{"compound": "WPt₃Ni", "space_group": "C2/c, monoclinic", "system": "(110) facet, film 8.4 angstroms in thickness", "method": "HISS", "computed E_gap [eV]": 0.0}
{"compound": "ScSbS₃", "space_group": "P2₁/m, monoclinic", "method": "r²SCAN+D3(BJ)", "computed E_gap [eV]": 0.9}
{"compound": "Mg₂AgInS₄", "space_group": "Cm, monoclinic", "system": "(010) facet, film 6.1 angstroms in thickness", "method": "HSEsol", "computed E_gap [eV]": 2.0}
{"compound": "CoAuSn4", "system": "(10-10) film, about 8 Å thick ({211} on the underlying cubic axes), with In for the outermost Sn", "method": "optB86b-vdW", "computed E_gap [eV]": 0.0}
{"compound": "YAgOSe", "space_group": "R3̄m, rhombohedral", "method": "r²SCAN+rVV10", "computed E_gap [eV]": 1.0}
{"compound": "YHSe₂", "space_group": "P2₁/m, monoclinic", "system": "nanosheet, layer count 1", "method": "HLE17", "computed E_gap [eV]": 2.3}
{"compound": "ReGaSi", "space_group": "P4/nmm, tetragonal", "system": "(110) facet, film 4.5 angstroms in thickness", "method": "r²SCAN+rVV10", "computed E_gap [eV]": 0.0}
{"compound": "Ca₂LuSbO₆", "space_group": "R3̄, rhombohedral", "system": "(112̄0) facet, film 8.6 angstroms in thickness", "method": "HSE", "computed E_gap [eV]": 3.8}
{"compound": "AgCuF₃", "space_group": "Pnma, orthorhombic", "system": "(001) facet, film 5.5 angstroms in thickness", "method": "PBEsol+DMFT", "computed E_gap [eV]": 2.9}
{"compound": "ordered Mg₀.₄Cd₀.₆S₀.₈Te₀.₂", "space_group": "R3m, rhombohedral", "method": "HSE", "computed E_gap [eV]": 1.2}
{"compound": "Sr₂FeAuO₆", "space_group": "R3̄, rhombohedral", "method": "HSE", "remark": "not the ground state", "computed E_gap [eV]": 1.3}
{"compound": "ordered Cd₀.₂₅Zn₀.₇₅S₀.₅Te₀.₅", "space_group": "P3m1, trigonal", "system": "(112̄0) facet, film 4.1 angstroms in thickness", "method": "HSE", "computed E_gap [eV]": 3.4}
{"compound": "GeS2", "space_group": "P42/nmc", "method": "TASK", "computed E_gap [eV]": 2.2, "measured": "GeS2 (amorphous, glass): optical gap 3.2 eV (approximate)"}
{"compound": "K₂MnI₅", "space_group": "I4mm, tetragonal", "system": "(100) facet, film 4.2 angstroms in thickness", "method": "r²SCAN+rVV10", "computed E_gap [eV]": 0.6}
{"compound": "Hf2Au3", "space_group": "P4/nmm", "system": "(100) surface, 7.0 Å film", "method": "r²SCAN+SOC", "computed E_gap [eV]": 0.0}
{"compound": "gadolinium ditelluride", "space_group": "P4/nmm, tetragonal", "system": "(100) facet, film 6.6 angstroms in thickness", "method": "HISS", "computed E_gap [eV]": 0.0}
{"compound": "Pt₃Ag", "space_group": "R3̄m, rhombohedral", "method": "HISS", "computed E_gap [eV]": 0.0}
{"compound": "YPd₂Sb", "space_group": "P6₃/mmc, hexagonal", "system": "(101̄0) facet, film 11.7 angstroms in thickness", "method": "HSE", "computed E_gap [eV]": 0.0}
{"compound": "Pd₄CuAg", "space_group": "P1̄, triclinic", "method": "MVS", "computed E_gap [eV]": 0.0}
{"compound": "CaPdSeO₆", "space_group": "P312, trigonal", "system": "(112̄0) facet, film 7.5 angstroms in thickness", "method": "HISS", "computed E_gap [eV]": 2.7}
{"compound": "Ca₂NbN₃", "space_group": "C2/c, monoclinic", "method": "GGA-PBEsol", "computed E_gap [eV]": 1.0}
{"compound": "Co₅Pd", "space_group": "P3̄m1, trigonal", "system": "(101̄0) facet, film 8.8 angstroms in thickness", "method": "HSE", "computed E_gap [eV]": 0.0}
{"compound": "ordered Cd₀.₇₅Zn₀.₂₅S₀.₇₅Te₀.₂₅", "space_group": "Cm, monoclinic", "system": "(010) facet, film 10.3 angstroms in thickness", "method": "HSE", "computed E_gap [eV]": 2.5}
{"compound": "Ag2AuVS4", "space_group": "I-42m", "method": "GGA-PBEsol", "computed E_gap [eV]": 0.0}